First-principles data

## (100)-oriented Si slab with a 2×1 reconstruction and every dimer atom singly terminated by H, one impact of a neutral 50 eV Ar atom, incident at 75° from the normal, on a line that passes 1.61 Å from H 1.4 Å above the top and 0.75 Å from H 1.4 Å above the top, slab at 0 K, depths below the host's highest atom, negative above it
r2SCAN molecular dynamics results
remark: one trajectory, not a mean
instantaneous slab kinetic energy (t = 175.3 fs): 4.46 eV
instantaneous slab kinetic energy (t = 216 fs): 5.65 eV
instantaneous slab kinetic energy (t = 337.3 fs): 3.19 eV